Simulation summary

monoclinic hafnia, vacancy–silicon defect pair (v_{Hf}–Si_{Hf}), charge -3, spin 1/2, about C1 symmetry, nucleus: O with 4 Hf at 2.13 to 2.24 Å, 2.75 Å from the atom with the most spin / DD-PBE0 on HSE06 geometries / isotropic part of the ¹⁷O hyperfine tensor: -3.52 MHz / ¹⁷O axial hyperfine parameter b with A∥ = a + 2b: -3.14 MHz / ¹⁷O C_Q: -0.59 MHz / site spin magnetisation (Voronoi-cell integration): 0.015 electrons
alpha-Al2O3 [R-3c], N on O's site next to a vacancy of O, charge +2, spin 1/2, about C1 symmetry, nucleus: O with 4 Al at 1.87 to 1.96 Å, 2.57 Å from the atom with the most spin / DFT-HSE06 / isotropic part of the ¹⁷O hyperfine tensor: -8.95 MHz / ¹⁷O axial hyperfine parameter b with A∥ = a + 2b: -5.40 MHz / ¹⁷O C_Q: 2.50 MHz / quadrupolar asymmetry parameter η_Q: 0.58 / site spin magnetisation (Voronoi-cell integration): 0.028 electrons / s contribution to the site's PAW-sphere spin magnetisation: 0.001 electrons
α-quartz silica [P3₂21, trigonal], nitrogen–gallium defect pair (N_{O}–Ga_{Si}), charge 0, spin 1, about C1 symmetry, nucleus: O with 1 Si at 1.59 Å and 1 Ga at 1.77 Å, 2.86 Å from the atom with the most spin / DD-PBE0 on HSE06 geometries / isotropic part of the ¹⁷O hyperfine tensor: -2.45 MHz / ¹⁷O axial hyperfine parameter b with A∥ = a + 2b: -1.15 MHz / ¹⁷O C_Q: -4.86 MHz / site spin magnetisation (Voronoi-cell integration): 0.009 electrons